{"compound": "Rb₃AuSi₄", "space_group": "Pmmn", "method": "DFT (r2SCAN)", "electron DOS effective mass [m_0]": 1.0, "Nc at 300 K [per cm³]": 2.5e+19, "CB1–CB2 separation [eV]": 0.00, "hole effective mass [m_0]": 0.55, "effective hole mass for density of states calculations [m_0]": 3.2, "effective density of states in the valence band at 300 K [per cm³]": 1.5e+20}
{"compound": "ScZr4Ni5Sn5", "space_group": "R3m", "method": "DFT (r2SCAN)", "reflectance dip wavelength [nm]": 530, "reflectivity at the bottom of the spectral dip [%]": 44}
{"compound": "Zr₃Ni₂In₃", "space_group": "P6̄2m", "method": "DFT (r2SCAN)", "In 5p electron count per atom (filled states)": 2.3, "centre of gravity of the occupied In 5p states with respect to the Fermi energy [eV]": -2.92}
{"compound": "Tl₃Sc₂USe₆", "space_group": "C2/m", "method": "r2SCAN+rVV10", "hole effective mass at 3° from the normal to the bc plane [m_0]": 9.4, "mh* (∥ b) [m_0]": 11, "hole mass 3° off the c-axis [m_0]": 28}
{"compound": "FeAlSb₆", "space_group": "C2/m", "method": "r2SCAN+rVV10", "centre of gravity of the occupied Sb 5p states with respect to the Fermi energy [eV]": -3.07}
{"compound": "CsAuTl", "space_group": "P2₁/c", "method": "DFT (r2SCAN)", "resistivity–mean free path product along the worst axis [×10⁻¹⁶ Ω m²]": 61.3}
{"compound": "Ag₂AuZn₅", "space_group": "I4/mmm", "method": "DFT (r2SCAN)", "elastic shear modulus [GPa]": 26.9, "Young modulus [GPa]": 74.6, "ν": 0.39, "crystal density [g/cm³]": 10.1, "bulk modulus [GPa]": 112, "AU": 7.8}
{"compound": "Rb₂SrUSe₄", "space_group": "P2/m", "method": "r2SCAN+rVV10", "formation enthalpy [eV atom⁻¹]": -1.78}